DFT results

PBEsol gives tetragonal Nb2Co2SiGe (P-4m2) a volume per atom of 14.7 Å^3/atom.

PBEsol gives orthorhombic Fe3Co2NiGe3 (Amm2) a volume per atom of 12.1 Å^3/atom.

SG4 gives monoclinic Sc3AsSe (P2_1/m) a volume per atom of 21.1 Å^3/atom.

r²SCAN gives tetragonal GaAlBi2 (I-42d) a volume per atom of 32.1 Å^3/atom.

MACE-MPA-0 (machine-learned potential) predicts that YZr2Zn9 (R-3m) has a volume per atom of 16.9 Å^3/atom.

PET-OMat-S (machine-learned potential) predicts that orthorhombic Zr2AuC (Cmcm) has a volume per atom of 16.8 Å^3/atom.

r²SCAN gives Y2Cu2Te (P-6m2) a volume per atom of 23.2 Å^3/atom.

PBEsol gives tetragonal Eu2Ti2O5 (P4/mmm) a volume per atom of 12.4 Å^3/atom.